DFT results

the reaction Ir(EtCp)(cod)* + O* → Ir(cyclo[CCH2CH2CHCHCH2CH2CH])(EtCp)* + OH* on Ir(211), cod: 1,5-cyclooctadiene by rev-vdW-DF2 (remark: the barrier may be far too high, as the path may not begin at the reactant's lowest pose) → length of the breaking C-H bond in the transition state 1.35 Å, TS H···O distance (bond formation) 1.29 Å, transition-state imaginary-mode wavenumber with immobile slab atoms, sign dropped 1475 1/cm, net adsorbate charge at the transition state from Bader analysis -0.82 e, zero-point vibrational energy correction to the forward reaction barrier -0.23 eV